Calculated properties

## non-crystalline In–Ga–Zn oxide with [In]:[Ga]:[Zn] = 1:2:1, O atom (bonded to 2 Ga and 1 Zn; 3.80 Å from the defect) at interstitial H (charge -1; as H on metal; nearest metals Ga at 1.5 Å, Ga at 2.7 Å, In at 2.8 Å, Ga at 3.0 Å and Ga at 3.0 Å)
r2SCAN results
remark: such values missed their lab check; a learned potential made the glass; usually not the lowest form at this charge; includes a lasting rearrangement of the glass
¹⁷O C_Q: 5.65 MHz
quadrupolar asymmetry parameter ηQ: 0.43

## amorphous In-Ga-Zn oxide (In:Ga:Zn = 4:1:1), O atom (bonded to 3 In and 1 Zn; 3.29 Å from the defect) at an O vacancy (charge +2; the missing O was bonded to 3 In and 1 Zn; nearest metals In at 2.4 Å, In at 2.6 Å, Zn at 2.6 Å, In at 2.7 Å and In at 3.3 Å)
r2SCAN results
remark: such values missed their lab check; a learned potential made the glass
¹⁷O C_Q: 2.67 MHz
quadrupolar asymmetry parameter ηQ: 0.67